First-principles data

HSE06 ΔSCF on r2SCAN+rVV10 geometries run on hydroxylated (-111) face of monoclinic-phase HfO2 bearing 2.3 terminal and 2.3 bridging OH groups per square nanometer, Hf atom (in C9H16HfN2; bonded to 2 N and 6 C, and to 2 O of the surface) of the adsorbed product of the step O-Hf(C5H5)(NMe2)2* + O → O-Hf(C5H5)(NMe2)(NMeCH2)* + OH (earlier: HfCp(NMe2)3 binds at O-H and loses NMe2 as HNMe2), θ = 0.76 nm⁻² (remark: its lab check passed, but had no case like this; its calibration, in a metal, may not carry over; the product may have lower forms; less sure for a transition metal in a compound) finished: core-level Hf 4f7/2 binding energy (from the vacuum level of the adsorbate-free surface, calibrated to one measured line) = 20.86 eV